Computed values

formula	symmetry	case	functional	volume [Å³ per atom]
Bi$_{2}$Se	P$\bar{3}$m1	(0001)-plane biaxial strain: -0.5%	rVV10	32
Rb2Au2I5Cl	Cm	-3% biaxial strain in the (100) plane	GGA-PBEsol	36